Computed values

compound & case & functional & remark & O 1s binding energy shift in the initial-state approximation, relative to the O mean in the pristine film [eV] & initial-state O 1s core-level binding energy shift relative to the same atom in the defect-free structure [eV] \\
\hline
a-InGaZnO$_{4}$ model prepared by cooling at 3 K/ps & O atom (bonded to 1 In, 1 Ga and 1 Zn; to 1 In, 2 Ga and 1 Zn without the defect; 1.85 Å from the defect) at interstitial H (charge +1; as a hydroxyl; nearest metals Ga at 2.3 Å, Ga at 2.7 Å, In at 2.8 Å, Zn at 2.9 Å and In at 3.0 Å) & r2SCAN & not checked against measurements; a learned potential made the glass; includes a lasting rearrangement of the glass; without the cell's charged background, about 0.2 eV higher per unit of positive charge; with the core hole its sign may differ & -0.64 & -0.75 \\